| Formula | Case | Theory | Remark | Result |
|---|---|---|---|---|
| a-HfO2 on monolayer WSe2 | Hf atom (bonded to 8 O at 1.93 to 2.74 Å; 1.9 Å from the defect's centre; 2.9 Å into the amorphous HfO2 from the interface) at an O dangling bond (backed by two Hf) (charge -1; 1.5 Å into the amorphous HfO2 from the interface) in a stack | HSE06 on HSE06+D3(BJ) geometries | one small model of the interface | IAO-derived net atomic charge q(Hf) in the ground state 1.57 e |
| substrate-free ZrO2 film 6 cation layers thick, cut parallel to the (110) plane of the tetragonal P42/nmc crystal | 1 adsorbed HCl per face per 26 Å² surface unit cell, indices based on a 3.6 × 3.6 × 5.2 Å unit cell | HSE06 on r2SCAN+rVV10 geometries | not checked against measurements; the film left that phase as it relaxed, and what it became depends on the search; sensitive to the arrangement of H | magnitude of the vacuum-level step across the film 0.00 eV |
| hexagonal gallium nitride | Ga_i, charge +2, spin 1/2, about C3v symmetry, nucleus: Ga with 3 N at 1.94 to 1.95 Å and 6 Ga at 2.43 to 2.51 Å, part of the defect and with the most spin | HSE06 | the isotropic part lacks core polarization | A_iso(⁶⁹Ga) 3970 MHz; dipolar hyperfine coupling T(⁶⁹Ga) (A∥ = A_iso + 2T) 78.2 MHz |
| aqueous conversion of [Si(C3H2O4)2(OH)(H2O)]⁻ (octahedral, singlet, ligand bound by 4 carboxyl O) to [Si(C3H2O4)2(OH)]⁻ (trigonal bipyramidal, singlet, ligand bound by 4 carboxyl O) | balanced by liquid water; ligand, in any protonation state: malonate | ωB97M-V/SMD//B3LYP-D4 with no outer waters | not checked against measurements | standard Gibbs energy change (ΔG°, 25 °C) -8.2 kJ/mol |
| pair of neutral Lu and Bi atoms in vacuum | lowest state found, referenced to the free atoms | scalar-relativistic PBE0 | not checked against measurements | pair interaction energy at an interatomic distance of 0.45 Å 7790.1 eV; pair interaction energy at an interatomic distance of 0.5 Å 5447.1 eV; pair interaction energy at an interatomic distance of 0.6 Å 2792.8 eV; pair interaction energy at an interatomic distance of 0.7 Å 1548.9 eV; pair interaction energy at an interatomic distance of 0.8 Å 899.3 eV; pair interaction energy at an interatomic distance of 0.9 Å 542.5 eV |
| the reaction Ru(cyclo[C(CH(CH3)2)CHCHC(CH2)CHCH])(chd)* → Ru(chd)* + cyclo[C(CH(CH3)2)CHCHC(CH2)CHCH]* on Ru(0001) | chd: 1,3-cyclohexadiene | r2SCAN+rVV10//rev-vdW-DF2 | the same calculation in rev-vdW-DF2 missed its lab check | activation energy from the adsorbed reactant 0.86 eV |
| amorphous Ta2O5 with 4.7 OH per nm² | reaction Ru(dmbd)(CO)3 → Ru(dmbd)(CO)2* + CO (Ru(dmbd)(CO)3 = tricarbonyl(2,3-dimethylbutadiene)ruthenium), 1.27 nm² cell | optB88-vdW//r2SCAN+rVV10 | r2SCAN+rVV10 missed its lab check on barriers; one patch of a glass that a learned potential made; other bonds change too; the slab has a lower form | activation energy E_a referenced to the adsorbed state 1.68 eV; E_TS − E(separated reactants) 0.36 eV |
| O-site N in amorphous In-Zn mixed oxide ([In]:[Zn] = 5:1) | - | HISS | a learned potential made the glass; not checked against measurements, and a related check on crystals missed; a single hole may be bound too weakly | standard deviation over sites of the effective correlation energy U 0.67 eV |
| Al,Ge-codoped t-ZrO2 (P42/nmc) with 6.25% Al and 3.12% Ge on the cation sublattice and 1.56% of O sites vacant for charge compensation | fully relaxed, single Zr29Al2GeO63 SQS | LDA | not checked against measurements | one third of the trace of the optical dielectric tensor 5.38 |
| a-SiO2 with a surface OH coverage of 4.1 per nm² | GaCl3 adsorbed, 1.45 nm² supercell, gas pressure 10 Pa | transition-state theory on ωB97M-V//r2SCAN+rVV10 | not checked against measurements; one patch of a glass that a learned potential made; the slab has a lower form | log10 θ_eq of the intact molecule at 250 °C, neglecting reactions -0.9 |
| gas-phase negative ion formation via e⁻ + CHF3 → CF3 + H⁻ | - | B2GP-PLYP-D3(BJ)//ωB97X-D3(BJ) | not checked against measurements | 0 K thermochemical threshold energy 3.91 eV |
| hydroxylated bixbyite Y2O3(111), with 3.1 bridging OH per nm², after replacing 0.5 OH per nm² by Cl | reaction OH(surface) + 1/2 Cl2(g) → Cl(surface) + 1/2 O2(g) + 1/2 H2(g), 1.94 nm² cell | RPBE//r2SCAN+rVV10 | not checked against measurements | mean ΔE_rxn from zero up to this coverage 0.53 eV |